DFT results

Task: estimate the r²SCAN + transition-state theory with r²SCAN vibrations result for a Hf interstitial (Hfᵢ) in HfSi (space group Pnma) (remark: this method missed its lab check on diffusion in compounds; its lowest form is Hf on Si's site plus Si interstitial; a lower path may exist).
Answer: lg D of the migrating defect in the [001] direction (c axis), D in cm² s⁻¹, 300 °C -17.8

Task: estimate the r²SCAN result for Se on N's site in wurtzite AlN (space group P63mc) (charge +1).
Answer: mean Bader charge on 4 Al atoms at 2.3 Å from the defect centre 2.37 e, mean Bader charge on 3 N atoms at 3.1 Å from the defect centre -2.39 e, Bader charge of one Al atom 3.2 Å from the defect center 2.40 e, mean Bader charge on 8 N atoms at 3.2 Å from the defect centre -2.39 e and Bader charge of one N atom 4.8 Å from the defect center -2.42 e

Task: estimate the LDA on r²SCAN+rVV10 geometries result for a slab model of the orthorhombic Pbcn HfO₂ (100) surface (free-standing, 6 cation layers) (reference cell for hkl: 4.9 × 5.7 × 5.2 Å, adsorbate loading per face: 1 HF per 30 Å²) (remark: not checked against measurements; sensitive to the arrangement of H).
Answer: size of the vacuum-level shift from one face to the other 0.01 eV

Task: estimate the rev-vdW-DF2 result for the reaction HMe-amd* → Me-amd* + H* on Sc/Si-terminated ScSi(010) (axes c < a < b) (HMe-amd: N,N'-dimethylacetamidine, Me-amd: N,N'-dimethylacetamidinate) (remark: the program warned about an electronic state).
Answer: length of the breaking N-H bond in the transition state 1.38 Å, modulus of the imaginary harmonic frequency of the transition structure on a rigid slab 1189 1/cm, net atomic Bader charges summed over the adsorbate in the transition state -0.66 e and ZPE correction to Ea,fwd -0.15 eV

Task: estimate the LDA result for the midpoint configuration between AbC AcB and AbC BaC in antiparallel-stacked bilayer PtSe₂ (compressive normal stress of 8 GPa across the layers, letters run bottom to top, capital letters denote anions) (remark: not checked against measurements).
Answer: enthalpy difference ΔH with respect to the AbC AcB stacking order 102.70 meV per unit cell and van der Waals gap (distance between facing atomic planes) 2.342 Å

Task: estimate the r²SCAN result for the vacancy-O pair (V_C–O_C) in zinc-blende SiC (most stable configuration of each charge state) (remark: not checked against measurements).
Answer: relaxation volume of the defect with charge 0 -1.3 Å^3, biaxial strain coefficient of the defect formation energy ((001) plane, tensile positive), lowest value over all orientations, charge state 0 -52 meV/%, max. slope of formation energy vs. (001) biaxial tensile strain across orientational variants of the defect, charge 0 64 meV/%, lowest slope of formation energy vs. tensile strain among defect orientations, uniaxial stress along [110], charge 0 -106 meV/% and dE_f/dε for uniaxial stress ∥ [110] (ε > 0 in tension, q = 0, max. over orientations) 173 meV/%

Task: estimate the r²SCAN result for In diffusing interstitially in WSi₂ (space group I4/mmm) (remark: not checked against measurements; may not be converged with the cell's size; a lower, disordered structure isn't counted).
Answer: solution energy at the highest saddle point, relative to bulk In 10.41 eV

Task: estimate the LDA result for polar orthorhombic (Pca21) HfO₂ with Ca on 6.25% of the cation sites and compensating vacancies on 3.12% of the O sites ((111)-oriented film, ε = +2% (biaxial), one Hf₃₀Ca₂O₆₂ special quasirandom structure, monodomain, x1 along the long cell axis, x3 along P referenced to fluorite) (remark: not checked against measurements).
Answer: elastic tensor component C11 307 GPa, elastic tensor component C22 375 GPa, elastic tensor component C33 382 GPa, elastic tensor component C23 126 GPa, elastic tensor component C13 104 GPa and elastic tensor component C12 134 GPa

Q: What does r²SCAN+rVV10//rev-vdW-DF2 give for CH₂CCH adsorbate on PtSi(011) with Si termination, indexed with axes b < a < c (remark: the same calculation in rev-vdW-DF2 missed its lab check)?
A: The formation energy relative to CH₄(g) and H₂(g) is 3.86 eV.

Task: estimate the CCSD(T)//PBE0-D3(BJ) result for the gas-phase reaction SiMe(NMe2)3 + NH3 → SiMe(NH2)(NMe2)2 + HNMe2 (remark: not checked against measurements; the barrier from the reactants' complex may be much higher).
Answer: ΔH^‡ at 298 K for one step, referenced to isolated reactants 150.3 kJ/mol

Q: What does r²SCAN-D4//ωB97X-D3(BJ) give for the gas-phase ion-pair formation e⁻ + Te(iPr)Cl → TeCl⁻ + iPr⁺ + e⁻ (remark: not checked against measurements)?
A: The thermodynamic energy threshold E_thr at 0 K is 7.06 eV.

Q: What does RPBE-D3//r²SCAN+rVV10 give for SiMe3Cl adsorbed on Si(111), with one Cl on each top Si atom (coverage 0.87 per nm², intact) (remark: not checked against measurements)?
A: The binding energy to the surface (negative if bound) is -0.30 eV.

Task: estimate the r²SCAN result for the C-C pair (C_O–C_Al) in α-Al₂O₃ (charge +3, C1 symmetry, local vibrational mode: the 4th highest of 4) (remark: the structure may be metastable in r2SCAN; may lie within the host's longitudinal optical band).
Answer: E_kin(atom)/E_kin(mode) for the defect C farther from its nearest O 0.64, mode kinetic energy fraction on O at 1.48 Å from the defect's C 0.15, mode kinetic energy fraction on O at 1.51 Å from the defect's C 0.05, mode kinetic energy fraction on O at 1.52 Å from the defect's C 0.03, fraction of the mode's kinetic energy on the defect C atom that is closer to its nearest O 0.02 and angle between the c axis and the displacement of the defect C atom farther from its nearest O 31 deg

Task: estimate the harmonic transition-state theory on rev-vdW-DF2 result for the elementary step SiH₂OH* + * → SiHOH* + H* on Mo(321) (remark: this method missed its lab check on barriers).
Answer: log10 of the forward rate constant in s⁻¹ at 200 °C 12.9, log10 of the forward rate constant in s⁻¹ at 300 °C 13.0, log10 of the forward rate constant in s⁻¹ at 400 °C 13.0 and log₁₀(k_−1/s⁻¹), reverse step, per site with θ = 1 for each reacting adsorbate, T = 300 °C 9.0

Task: estimate the HISS result for a Si dangling bond (backed by three Si) with added H near the interface of nitrided SiO2 on Si(001) (1.4 Å into the Si from interface 1) (remark: one site in one model; a lower structure may be missing; the same calculation in HSE06 missed its lab check).
Answer: dissociation energy for release of a free H atom, defect charge q = 0 in both initial and final states 3.52 eV, binding energy relative to an isolated H atom with the Fermi level at the Si valence band maximum (positive = bound) 3.49 eV, BE relative to gas-phase atomic H (EF = (EC + EV)/2 of Si, positive = favorable binding) 3.52 eV and Eb vs. free H atom (EF = EC of Si, positive if bound) 3.28 eV

Q: What does HSE give for an O vacancy with added 2 F near the interface of amorphous SiO2 on amorphous InGaZnO4 (model 2) (0.5 Å into the amorphous InGaZnO4 from interface 1) (remark: one site in one model)?
A: The total spin magnetic moment (q = 0) is 0.00 μ_B.

Task: estimate the PBEsol (partly with r²SCAN force constants) + T-matrix and Boltzmann transport result for a H interstitial defect (Hᵢ) in BN (space group F4̄3m) (charge state q = 0, spin S = 1/2, defect density 1×10²⁰ cm⁻³) (remark: the same calculation in r2SCAN missed its lab check; leaves out scattering by the defect's spin or reorientation; from a small supercell, whose images affect the defect strongly).
Answer: phonon thermal conductivity at 300 K including only the defect's force-constant perturbation and not its mass 581 W m-1 K-1

Task: estimate the harmonic transition-state theory on RPBE//rev-vdW-DF2 result for the reaction CH3C(O)CHCHC(CC)CC* + O* → CH2C(O)CHCHC(CC)CC* + OH* on Ru(10-11) (remark: the barrier may be too low, as DFT didn't follow the whole path; the barrier may be far too high, as the path may not begin at the reactant's lowest pose).
Answer: log10 of the site-normalized forward rate constant in s⁻¹ at unit coverages, 200 °C -1.6, log10 of the site-normalized forward rate constant in s⁻¹ at unit coverages, 300 °C 0.8, log10 of the site-normalized forward rate constant in s⁻¹ at unit coverages, 400 °C 2.6 and log₁₀(k_−1/s⁻¹), reverse step, per site with θ = 1 for each reacting adsorbate, T = 300 °C 4.2

Task: estimate the transition-state theory on HSE06-D3(BJ)//r²SCAN+rVV10 result for the reaction OH* + BuPO3H2 → O2P(OH)Bu* + H2O (BuPO3H2 = butylphosphonic acid) on monoclinic ZrO₂(1̄11), hydroxylated (4.5 bridging OH per nm²) (1.33 nm² surface unit cell, gas-phase pressure of 10 Pa) (remark: not checked against measurements; an upper limit; with estimated vibrations).
Answer: EA (Arrhenius) for volatile product desorption at 250 °C 1.31 eV and common logarithm of k_des in s⁻¹ for the volatile product at 250 °C 3.8

Task: estimate the ωB97M-V/SMD//B3LYP-D4 result for the aqueous cleavage of the Si-Cl bond of Si(OSiH3)3-Cl (a cluster model of SiO2 with leftover Cl) by water (direct reaction in pure water with 3 more waters included explicitly, no intermediate adduct) (remark: this method missed its lab check).
Answer: ΔGRC relative to isolated reactants (T = 25 °C) 25.8 kJ/mol, free energy of activation for Si–O bond formation with Si–Cl bond cleavage and 2 hydrogen transfers at 25 °C, measured from the isolated reactants 46.3 kJ/mol and ΔG(separated reactants → product complex) at 25 °C -10.7 kJ/mol

Q: What does HSE give for Ti at the In position (Ti_In) in InAs (using elemental reference phases for the atomic chemical potentials) (remark: a hybrid suits this metal reservoir poorly; not checked against measurements)?
A: The formation energy (EF = Eg/2) is -0.20 eV, the ground-state defect charge for EF − EV = Eg/2 is 1 e, the defect formation energy ΔHD,q (q = +1, EF = EV) is -0.41 eV and the defect formation energy ΔHD,q (q = 0, EF = EV) is -0.12 eV.

Task: estimate the r²SCAN result for an O vacancy in a stack of monoclinic HfO2(010) between Mo(110) electrodes with 5.6 more O per nm² (9.8 Å from the electrode's outer plane at interface 1, in the monoclinic HfO2, at a site bonded to 3 Hf, 9.4×10¹³ per cm²) (remark: one site in one model; not checked against measurements).
Answer: formation energy with EF at the electrode Fermi level, relative to O₂ molecules 6.85 eV, E_scav(O), this site → interstitial in the electrode interior (negative = exothermic) 6.00 eV and relocation energy of oxygen from this site to the nearest interface (negative if favorable) 2.95 eV

Q: What does HISS give for a peroxide defect formed by hole self-trapping (charge state +2) in a-Ga₂O₃ (within a few Å of an O atom contributing to the VBM, initially threefold coordinated by Ga (1.78, 1.92, 1.94 Å), electron chemical potential at the CBM, perfect film as reference) (remark: a learned potential made the glass; not checked against measurements, and a related check on crystals missed; one site in one model)?
A: The energy of formation for charge state +2 is 5.41 eV.

Task: estimate the HSE result for a W interstitial defect (Wᵢ) in Al₇InN₈ (space group Cm) (ordered alloy) (remark: a lower state may be missing; spin-orbit coupling matters here, and is left out; less sure for a partly filled d or f shell; the host's gap may be too narrow; this method missed its lab check).
Answer: (4+/3+) charge transition level above the VBM 1.20 eV, (4+/3+) charge transition level below the CBM 3.35 eV, (3+/2+) charge transition level above the VBM 2.08 eV, (3+/2+) charge transition level below the CBM 2.47 eV, (2+/1+) charge transition level above the VBM 2.93 eV and (2+/1+) charge transition level below the CBM 1.62 eV